DFT results

DD-PBE0 predicts that O interstitial in amorphous Ga-Zn-O (Ga:Zn = 1:2) (site forming a peroxide in charge state 0, one O bonded to Ga (1.95 Å) and two Zn (2.07 and 2.25 Å), the other to two Zn (2.07 and 2.09 Å)) (remark: a learned potential made the glass; not checked against measurements, and a related check on crystals missed; a single hole may be bound too weakly; one site in one model) has a (1-/0) level's depth below the conduction band minimum of 1.93 eV, a (2-/1-) level's depth below the conduction band minimum of 2.16 eV, a (1-/0) level relative to the valence band maximum of 2.05 eV and a (2-/1-) level relative to the valence band maximum of 1.82 eV.

HSE06 (relaxed in HSE06) predicts that interstitial O in amorphous In-Zn oxide (In:Zn = 1:1) (at a site where it rests at charge 0 as a peroxide ion, with O bonded to Zn at 1.97 Å, In at 2.33 Å, In at 2.40 Å, and O bonded to In at 2.17 Å, Zn at 2.35 Å, In at 2.38 Å) (remark: a learned potential made the glass; not checked against measurements, and a related check on crystals missed; the RPA puts such levels lower in energy; one site in one model) has a (2-/0) level's depth below the conduction band minimum of 0.48 eV.

DFT (r2SCAN) gives H interstitial in amorphous In-Ga-O (In:Ga = 3:1) (N = 180 atoms, sample 3) (remark: a learned potential made the glass; not checked against measurements; the RPA puts such levels lower in energy) a +1/-1 charge-state transition level measured downward from the CBM (each charge at its preferred site, non-hydride configurations excluded at -1) of -1.42 eV.

hybrid DFT (HSE06) gives the fluorine-on-oxygen substitutional defect in amorphous indium-gallium-zinc oxide (In:Ga:Zn molar ratio of 2:2:1) (threefold O site in the pristine host, with Ga at 1.83 Å, Zn at 1.99 Å and In at 2.18 Å) (remark: a learned potential made the glass; not checked against measurements; one site in one model) a (1-/1+) level's depth below the conduction band minimum of -0.97 eV.

HISS predicts that a single O2 molecule in an interstitial position in amorphous 2:1 In-Ga oxide (at a site beside a void where it rests at charge 0 as a triplet O2 molecule, with O bonded to In at 2.40 Å, and O bonded to In at 2.63 Å) (remark: a learned potential made the glass; not checked against measurements, and a related check on crystals missed; one site in one model) has a (2-/0) level's depth below the conduction band minimum of 1.25 eV, a (1-/0) level's depth below the conduction band minimum of 1.96 eV and a (2-/1-) level's depth below the conduction band minimum of 0.54 eV.

HSE06 (relaxed in HSE06) predicts that the nitrogen-on-oxygen substitutional defect in amorphous indium-gallium-zinc oxide (In:Ga:Zn molar ratio of 2:1:1) (site average) (remark: a learned potential made the glass; not checked against measurements, and a related check on crystals missed; the RPA puts such levels lower in energy) has a (1-/1+) level's depth below the conduction band minimum of 0.78 eV.

HISS predicts that a single O2 molecule in an interstitial position in amorphous 1:2 In-Ga oxide (void-adjacent site, q = 0 geometry: triplet O2, d(O–In) = 2.48 Å, no metal bond on the second O) (remark: a learned potential made the glass; not checked against measurements, and a related check on crystals missed; one site in one model) has a (2-/0) level's depth below the conduction band minimum of 1.17 eV, a (1-/0) level's depth below the conduction band minimum of 1.21 eV and a (2-/1-) level's depth below the conduction band minimum of 1.12 eV.

DFT (r2SCAN) gives the N_O defect in amorphous InGaZnO4 with a low mass density of 4.75 g cm⁻³ (on O site, pre-defect bond distances to Ga/Zn/Zn = 1.80/1.91/2.10 Å) (remark: a learned potential made the glass; not checked against measurements, and a related check on crystals missed; the RPA puts such levels lower in energy; one site in one model) a (1-/1+) level's depth below the conduction band minimum of 0.83 eV.